Calculated properties

Compound; Space group; Case; Functional; Remark; Result
AgNiO₂; No. 15; (0 0 1) surface plane, 5.0 Å film; GGA-PBEsol; -; largest spin moment on one atom 0.670 μB
SrMgAl4; P6/mmm; (10-10) surface, 8.0 Å film; optB88-vdW; doubtful; density of states within about 0.2 eV of the Fermi level 0.508 states/eV per atom
Sc₆GeSe₂S₃; No. 12; -; r²SCAN; -; density of states within about 0.4 eV of the Fermi level 0.445 states/eV per atom
Sc2C; P-3m1; Pb substituting for Sc, 1 in 18; TM; -; density of states within about 0.4 eV of the Fermi level 0.744 states/eV per atom
Au₃Ge₂; No. 2; (1 0 0) surface plane, 9.8 Å film; HSE; doubtful: it includes the strain energy of another functional's geometry; surface energy 0.62 J/m2
ScPd₂In₂; No. 164; -; BEEF-vdW; -; density of states within about 0.2 eV of the Fermi level 0.383 states/eV per atom
LaPdGa₂Si; No. 44; (0 1 0) surface plane, 12.6 Å film; r²SCAN; -; work function 3.82 eV
Ta₄Mo; No. 166; (101̄1) surface plane, 11.5 Å film; r²SCAN; -; surface energy 3.03 J/m2
MgSnIn₄Se₈; No. 160; neutral magnesium-on-indium antisite defect (Mg_In) (4-fold site), 28-atom cell; HSE12s; -; density of states within about 0.4 eV of the Fermi level 0.145 states/eV per atom
CoNi₃B₄; No. 8; -; MACE-MPA-0 (machine-learned potential); -; formation energy -0.27 eV/atom
ordered InSe₀.₇₅S₀.₂₅; No. 10; -; vdW-DF2; -; mean electron effective mass 0.09 m_e
Ti₆CoRu₇Al₂; No. 5; -; r2SCAN+rVV10; doubtful: it includes the strain energy of another functional's geometry; energy of mixing from Ti3Ru4Al and Ti3Co4Al in the I4/mmm structure -0.475 meV/atom